Q: What does DFT-r2SCAN give for intermetallic Ag₅In₃ (space group C2/c, monoclinic)?
A: The states at the Fermi level is 0.29 per eV per atom.

Q: What does DFT-r2SCAN give for AuSc₄TeSe₂ (space group P2/m, monoclinic)?
A: The states at the Fermi level is 0.58 per eV per atom.